Computed values

HfNbMo [Imma] by OFR2 -> DOS near E<sub>F</sub> (about ±0.2 eV) 1.032 states/eV per atom
Sr3Ca3SiS8 [R-3m] by r2SCAN (remark: without LO-TO splitting) -> top zone-centre optical mode 323 cm^-1
Ta<sub>2</sub>Sr<sub>3</sub>O<sub>8</sub> [R-3m, no. 166], on the lattice of Ba3Ta2O8 by HSEsol -> calculated band gap 5.2 eV
Fe3PtNi2 [P3m1] by r2SCAN -> crystallographic density D<sub>x</sub> 10.76 g/cc, average nearest-neighbor distance 2.515 angstrom, lattice parameter along the a axis 2.618 angstrom, unit cell dimension c 12.48 angstrom, avg. NN distance at the Fe site (12 neighbors) 2.601 angstrom